First-principles data

We ran scalar-relativistic LDA on an isolated pair of neutral He and Rh atoms (lowest electronic state found, relative to the separate atoms) (remark: not checked against measurements) and found that its interatomic potential at 1.3 Å is 1.681 eV, its interatomic potential at 1.4 Å is 0.556 eV, its interatomic potential at 1.5 Å is -0.034 eV, its interatomic potential at 1.6 Å is -0.308 eV, its interatomic potential at 1.8 Å is -0.405 eV and its interatomic potential at 2 Å is -0.298 eV.